First-principles data

* titanium aluminide (TiAl) in P4/mmm, isolated 1.16 nm thick (111) slab, indices of the four-atom cell, 5 atomic layers: PBEsol on rescaled r2SCAN geometries largest atomic magnetic moment 0.64 μB, lowest atomic magnetic moment (negative if opposed to the largest) -0.04 μB, net sum of the atomic magnetic moments (per 10-atom cell) 1.50 μB
* single Au adatom at a close-packed step on vicinal Nb(110): transition-state theory on RPBE with PBEsol's prefactor (remark: the same calculation in r2SCAN+rVV10 missed its lab check on barriers; the slab's magnetism may be an artefact) rate per path of descending the step by a hop (25 °C) 7.6e+06 s⁻¹, rate per path of descending the step by a hop (100 °C) 8e+07 s⁻¹, rate per path of descending the step by a hop (250 °C) 1.2e+09 s⁻¹, rate per path of descending the step by a hop (400 °C) 5.2e+09 s⁻¹
* wurtzite aluminum nitride, Be_Al–Ge_Al center, charge +1, spin 1/2, about C1 symmetry, nucleus: Be with 3 N at 1.70 to 1.77 Å, part of the defect, 2.56 Å from the atom with the most spin: PBEsol on HSE06 geometries isotropic ⁹Be hyperfine coupling a -0.52 MHz, axial ⁹Be hyperfine coupling b (A∥ = a + 2b) -0.43 MHz, quadrupole coupling eQVzz/h of ⁹Be 1.84 MHz, net spin on the atom (in its Voronoi cell) 0.008 electrons
* amorphous mixed oxide of indium, gallium and zinc in the atomic proportions 2:3:1, Ga atom (bonded to 4 O at 1.83 to 1.91 Å) (the higher in coupling of 2 such), defect-free, quenched sample 5: DFT (r2SCAN) (remark: such values missed their lab check; a learned potential made the glass) quadrupole coupling C_Q of ⁷¹Ga -14.6 MHz, field-gradient asymmetry η 0.59
* hydroxylated monoclinic ZrO2(-111), with 4.5 bridging OH per nm², Hf atom (bonded to 4 I, and to 2 O of the surface) of intact adsorbed HfI4, coverage 0.75 per nm²: r2SCAN ΔSCF on r2SCAN+rVV10 geometries (remark: its lab check passed, but had no case like this; its calibration, in a metal, may not carry over; a bond of the surface opens; less sure for a transition metal in a compound) core-level Hf 4f7/2 binding energy (from the vacuum level of the adsorbate-free surface, calibrated to one measured line) 21.32 eV
* amorphous mixed oxide of indium, gallium and zinc in the atomic proportions 4:1:1, O atom (neighbours Zn at 1.94 Å (which has 3 O), In at 2.14 Å (6 O), In at 2.14 Å (6 O); 2.99 Å from the defect) at an O vacancy with one H 2.9 Å away (charge -1; as H on metal; the missing O was bonded to 3 In and 1 Zn; the metals nearest to the vacant site are In at 1.9 Å, In at 2.1 Å, Zn at 2.2 Å, In at 2.2 Å and In at 3.6 Å): HSE06 on r2SCAN geometries (remark: such values missed their lab check; a learned potential made the glass; it may ionize in a larger cell; metals trap two of the electrons, and in HSE06 such forms are almost never as stable as charge +1) quadrupole coupling C_Q of ¹⁷O 3.26 MHz, field-gradient asymmetry η 0.72
* complex of one oxygen vacancy and 2 fluorine atoms near the a-ZrO2/a-SiO2 interface, 0.3 Å into the amorphous ZrO2 from interface 1: DFT (r2SCAN) (remark: one site in one model; a lower structure may be missing; not checked against measurements) binding energy (positive if bound) relative to 2 separate atoms of interstitial F 4.9 Å into the amorphous SiO2 (Fermi level at the VBM of amorphous ZrO2) 5.59 eV, binding energy (positive if bound) relative to 2 separate atoms of interstitial F 4.9 Å into the amorphous SiO2 (Fermi level at mid-gap of amorphous ZrO2) 5.59 eV
* ZB indium phosphide, Ga_P, charge +3, spin 1/2, about Cs symmetry, nucleus: P with 4 In at 2.56 to 2.59 Å, 3.21 Å from the atom with the most spin, mean of 2 alike: DD-PBE0 on HSE06 geometries (remark: this charge is never the stable one; the isotropic part lacks core polarization) isotropic ³¹P hyperfine coupling a 111 MHz, axial ³¹P hyperfine coupling b (A∥ = a + 2b) 27.8 MHz
* clean monoclinic HfO2(001) surface, intact adsorbed ZnEt2, coverage 0.95 per nm²: r2SCAN on r2SCAN+rVV10 geometries (remark: the surface is metastable, as it has a lower form) shift of the vacuum level by the adsorbate (relative to the adsorbate-free surface) -0.74 eV
* dissociation of adsorbed CH3CNHCH3 into adsorbed CH3CNHCH2 and H on the Co/Si-terminated CoSi2(110) surface: rev-vdW-DF2 C-H distance in the transition state (breaking bond) 1.92 Å, magnitude of the transition state's imaginary frequency (rigid slab) 98 cm-1, net Bader charge on the adsorbate in the transition state -1.09 e, zero-point correction to the forward barrier -0.18 eV
* non-crystalline Ga-Zn oxide of metal composition Ga:Zn = 5:1, O atom (bonded to 3 Ga; 3.81 Å from the defect) at an O vacancy (charge +2; the missing O was bonded to 3 Ga; nearest metals Ga at 1.9 Å, Ga at 2.8 Å, Ga at 2.9 Å, Ga at 3.1 Å and Ga at 3.6 Å): DFT (r2SCAN) (remark: such values missed their lab check; a learned potential made the glass; includes a lasting rearrangement of the glass) quadrupole coupling C_Q of ¹⁷O 5.37 MHz, field-gradient asymmetry η 0.26
* wurtzite ZnO with Zr on 2.08% of the cation sites and compensating vacancies on 2.08% of the cation sites, stress-free, one quasi-random Zn46ZrO48 cell: r2SCAN+rVV10 mean Born effective charge of Zn (perpendicular to c) 2.09 e, mean Born effective charge of Zn (along c) 2.13 e, mean Born effective charge of Zr (perpendicular to c) 4.17 e, mean Born effective charge of Zr (along c) 5.07 e, mean Born effective charge of O (perpendicular to c) -2.09 e, mean Born effective charge of O (along c) -2.15 e
* H_i in a-In-Y-O (In:Y = 5:1), mean over 5 sites with 3 In around the hydroxyl's O, Fermi level at the conduction band minimum, against ½H2: hybrid DFT (HSE06) (remark: a learned potential made the glass; not checked against measurements) formation energy (charge +1) -0.65 eV
* amorphous-phase InGaZnO4, O vacancy holding one H (charge -1; with two electrons trapped on metals): DFT (r2SCAN) (remark: not checked against measurements; a learned potential made the glass; with the core hole its sign may differ; most sites may ionize in a larger cell; some sites aren't minima in HSE06; some sites include a lasting rearrangement of the glass; most sites are probably less stable than at charge +1) scatter (1σ) of the initial-state O 1s binding-energy shift (among 66 sites, each averaged over the O within 4 Å of the defect, relative to the same atoms without it) 0.09 eV
* Er-doped tetragonal (P42/nmc) HfO2 with Er on 6.25% of cation sites and compensating vacancies on 1.56% of O sites, clamped to the polar phase's (111) plane at -2% biaxial strain, in its own lowest orientation, one quasi-random Hf30Er2O63 cell: HSE06 on r2SCAN+rVV10 geometries (remark: not checked against measurements; the tetragonal cell is distorted, and is tetragonal only on average; 4f levels left out) highest filled level relative to the polar Pca21 film's (aligned at the anions) -0.08 eV, lowest empty level relative to the polar Pca21 film's (aligned at the anions) 1.03 eV
* gas-phase ion-pair formation e⁻ + Cr(CO)4(NMe3) → Cr(CO)3(NMe3)⁻ + CO⁺ + e⁻: B2GP-PLYP-D3(BJ)//ωB97X-D3(BJ) (remark: not checked against measurements; the double hybrid and the other functionals disagree; spin-contaminated) thermochemical threshold energy at 0 K 16.27 eV